First-principles data

TaCo6Ti5 intermetallic (Cmmm) by PET-OMat-S (machine-learned potential) (remark: without LO-TO splitting) → highest zone-center phonon 304 cm-1
ZrCrGaC (zirconium chromium gallium carbide) (P3m1) by MACE-MPA-0 (machine-learned potential) (remark: without LO-TO splitting) → highest zone-center phonon 518 cm-1
Cs2Rb2Mg4Sb3As (I4mm) by HISS (remark: without LO-TO splitting) → highest zone-center phonon 283 cm-1
Ni7Zn (Fm-3m) by MACE-MPA-0 (machine-learned potential) (remark: without LO-TO splitting) → highest zone-center phonon 283 cm-1
Rb4F3Br (Pmmm) by vdW-DF-cx (remark: without LO-TO splitting) → highest zone-center phonon 215 cm-1
GaSbO4 (P2/c) by PET-OMAD-S (machine-learned potential) (remark: without LO-TO splitting) → highest zone-center phonon 736 cm-1
Ni5AuAgIn5 intermetallic (Cm) by SevenNet-l3i5 (machine-learned potential) (remark: without LO-TO splitting) → highest zone-center phonon 269 cm-1
TaWIr6 intermetallic (P-6m2) by SevenNet-0 (machine-learned potential) (remark: without LO-TO splitting) → highest zone-center phonon 159 cm-1
CaAgBi2 intermetallic (P4/nmm) by HSE06 hybrid DFT (remark: without LO-TO splitting) → highest zone-center phonon 161 cm-1
ordered Ge0.75Sn0.25Se0.5Te0.5 (P4mm) by PET-OMat-S (machine-learned potential) (remark: without LO-TO splitting) → highest zone-center phonon 184 cm-1
HgPb2Se2Te (Cm) by r2SCAN meta-GGA (remark: without LO-TO splitting) → highest zone-center phonon 157 cm-1
MgIr2Al2 (Pmmn) by DFT (PBEsol) (remark: without LO-TO splitting) → highest zone-center phonon 373 cm-1
AuCu3-type Sn3La by r2SCAN meta-GGA (remark: without LO-TO splitting) → highest zone-center phonon 142 cm-1
LaRhP (lanthanum rhodium phosphide) (P63/mmc) by PET-OMAD-S (machine-learned potential) (remark: without LO-TO splitting) → highest zone-center phonon 306 cm-1
Au3Cu7 intermetallic (C2/m) by PET-MAD-S 1.6 (machine-learned potential) (remark: without LO-TO splitting) → highest zone-center phonon 208 cm-1
TaAg6Al5 intermetallic (Cmmm) by DFT (PBEsol) (remark: without LO-TO splitting) → highest zone-center phonon 336 cm-1